v2-sregTM predicts that CuBS<sub>2</sub> in P2<sub>1</sub> (uniaxial [001] strain of -0.75%) has a CBM effective mass of 0.94 m₀.
PBEsol predicts that CsNaTlBi in R3m has a CBM effective mass of 0.32 m₀.
PET-OMat-S (machine-learned potential) gives triiron boride (Fe<sub>3</sub>B) in I-42m ((100) biaxial strain, ε = -2.4%) a strain energy of 9.336 meV per atom and a mean in-plane stress σ<sub>∥</sub> (positive = tensile) of -6.624 GPa.
HSE06 predicts that Na2NbVS4 in P-6m2 (remark: doubtful) has a harmonic mean of the directional hole effective masses of 0.509 m₀.
PET-OMat-S (machine-learned potential) predicts that Ag2HgGeSe4 in Pmn21 (-1% biaxial strain in the (001) plane) has a strain energy of 1.173 meV per atom and a mean in-plane stress σ<sub>∥</sub> (positive = tensile) of -0.687 GPa.
PET-OMat-S (machine-learned potential) predicts that Ga<sub>6</sub>In<sub>2</sub>N in Fm-3m has a formation energy per atom of 0.21 eV/atom.
HSE06+D3 gives HfTe<sub>2</sub>I<sub>2</sub> in P-1 a theoretical lowest direct band-gap energy E<sub>dir</sub> of 1.619 eV.
r2SCAN gives SrPbGe<sub>2</sub>O<sub>6</sub> in Fm-3m a formation energy per atom of -2.00 eV/atom.